In$_2$SiSTe$_2$ [P3m1] was studied in DFT-HSE06, where its computed band gap equals 0.00 eV. Within DFT-HSE06, ordered Sc$_{0.5}$In$_{0.25}$Ga$_{0.25}$N [Imm2] is found to have a computed band gap of 2.74 eV. Within DFT-HSE06, ScAlBr$_6$ [Fm$\bar{3}$m] (on the lattice of ScGaBr6) is found to have a computed band gap of 2.46 eV. Mg$_6$GeO$_8$ [Fm$\bar{3}$m] (+1.6% biaxial strain in the (001) plane, other dimensions held) was studied in DFT-HSE06, where its computed band gap equals 5.98 eV.